First-principles data

Task: estimate the transition-state theory on r2SCAN+rVV10 result for the reaction O-H* + Hf(OiPr)4 → O-Hf(OiPr)3* + iPrOH (Hf(OiPr)4 = tetraisopropoxohafnium) at a full inhibitor layer of bis(dimethylamino)dimethylsilane (bound by SiMe2(NMe2)2 + H* → SiC4H12N* + C2H7N; 2.1 per nm²) on a-SiO₂ with a surface OH coverage of 4.1 per nm² (10 Pa gas pressure, 1.45 nm² cell) (remark: not checked against measurements; an unconfirmed saddle; one patch of a glass that a learned potential made; the separated products may be too high; the slab has a lower form; with estimated vibrations).
Answer: log₁₀ of the net reaction rate per surface site (s⁻¹) at 150 °C, side reactions ignored -2.6, log₁₀ of the net reaction rate per surface site (s⁻¹) at 250 °C, side reactions ignored -3.1 and log₁₀ of the net reaction rate per surface site (s⁻¹) at 350 °C, side reactions ignored -3.3

Q: What does transition-state theory on HSE06-D3(BJ)//r2SCAN+rVV10 give for the reaction N-H* + HBpin → N-B(pin)* + H2 (HBpin = pinacolborane) on a-Si₃N₄ slab terminated by NH₂ (4.3 nm⁻²) and NH (4.3 nm⁻²) (10 Pa gas pressure, 1.16 nm² cell) (remark: r2SCAN+rVV10 missed its lab check on sticking probabilities; its edge-sharing tetrahedra may be unusually reactive; one patch of a glass that a learned potential made; the slab has a lower form)?
A: The log₁₀ of the net reaction rate per surface site (s⁻¹) at 150 °C, side reactions ignored is -1.5, the log₁₀ of the net reaction rate per surface site (s⁻¹) at 250 °C, side reactions ignored is -1.6, the log₁₀ of the net reaction rate per surface site (s⁻¹) at 350 °C, side reactions ignored is -1.6 and the log₁₀ of the net reaction rate per surface site (s⁻¹) at 450 °C, side reactions ignored is -1.6.